compound	space group	method	valence spin splitting [meV]	valence spin splitting coefficient α [eV Å]	conduction spin splitting [meV]	conduction spin splitting coefficient α [eV Å]
Pb2MgO5	Cmcm	r²SCAN + SOC	0.00	0.00	0.00	0.00
LaScS3	Pnma	r²SCAN + SOC	0.00	0.00	0.00	0.00